rhombohedral MnCo2Zn4 in R-3m
functional: DFT (r2SCAN)
magnetic moment: 0.9 μB per atom

monoclinic ordered Cd0.5Hg0.25Zn0.25Se in Cm
functional: WC
remark: doubtful: the gap is so narrow that the bands may be inverted
CBM effective mass: 0.03 m0